First-principles data

* gaseous MoOCl2(py), name: dichlorooxo(pyridine)molybdenum: ωB97M-V//ωB97X-D3(BJ) (remark: not checked against measurements; a ground state's spin is unsure) AIE 7.14 eV
* gaseous Re(OH)3, name: trihydroxorhenium: PBE0-D3(BJ)//ωB97X-D3(BJ) (remark: not checked against measurements; a ground state's spin is unsure) AIE 7.39 eV
* gaseous GaCl2(NHtBu), name: (tert-butylamido)dichlorogallium: r²SCAN-D4//ωB97X-D3(BJ) (remark: not checked against measurements; the ion is at best metastable) AIE 8.40 eV
* gaseous SiFBr, name: bromofluorosilylene: r²SCAN-D4//ωB97X-D3(BJ) AIE 9.59 eV
* gaseous LaF, name: lanthanum monofluoride: CCSD(T)//ωB97X-D3(BJ) AIE 5.64 eV
* gaseous W(NH2)3, name: triamidotungsten: B2GP-PLYP-D3(BJ)//ωB97X-D3(BJ) (remark: not checked against measurements; a ground state's spin is unsure) AIE 6.15 eV
* gaseous AlH(nBu), name: butylhydridoaluminium: CCSD(T)//ωB97X-D3(BJ) AIE 5.96 eV
* gaseous GeF4(OH2), name: aquatetrafluorogermanium: B2GP-PLYP-D3(BJ)//ωB97X-D3(BJ) (remark: not checked against measurements; DFT may falsely share the charge between the ion's pieces) adiabatic ionization energy (AIE) with the cation as a loose complex of fragments 11.86 eV
* gaseous MoCl4(OtBu), name: (tert-butoxo)tetrachloromolybdenum: ωB97M-V//ωB97X-D3(BJ) (remark: not checked against measurements) IP_ad (cation rearranges during geometry optimization) 8.23 eV, electron affinity (adiabatic) 3.58 eV, first VDE of the corresponding monoanion 4.02 eV
* gaseous SbCl3(PH3), name: trichloro(phosphine)antimony: B2GP-PLYP-D3(BJ)//ωB97X-D3(BJ) (remark: not checked against measurements; DFT may falsely share the charge between the ion's pieces) adiabatic ionization energy (AIE) with the cation as a loose complex of fragments 8.93 eV
* gaseous IrCl, name: iridium monochloride: ωB97M-V//ωB97X-D3(BJ) (remark: not checked against measurements) AIE 9.02 eV
* gaseous W(CF3)F5, name: pentafluoro(trifluoromethyl)tungsten: ωB97M-V//ωB97X-D3(BJ) (remark: not checked against measurements) IP_ad (cation rearranges during geometry optimization) 9.14 eV, vertical electron affinity (VEA) 2.87 eV, electron affinity (adiabatic) 3.84 eV, first VDE of the corresponding monoanion 4.47 eV
* gaseous Mo(CNMe), name: (methyl isocyanide)molybdenum: PBE0-D3(BJ)//ωB97X-D3(BJ) (remark: not checked against measurements; a ground state's spin is unsure) AIE 5.44 eV, vertical electron affinity (VEA) 0.59 eV, electron affinity (adiabatic) 0.64 eV
* gaseous Ir(NCMe), name: (acetonitrile)iridium: ωB97M-V//ωB97X-D3(BJ) (remark: not checked against measurements) AIE 6.70 eV
* gaseous YF3, name: yttrium trifluoride: CCSD(T)//ωB97X-D3(BJ) AIE 12.63 eV
* gaseous SnCl(OiPr), name: chloro(isopropoxo)tin: ωB97M-V//ωB97X-D3(BJ) (remark: not checked against measurements) AIE 9.07 eV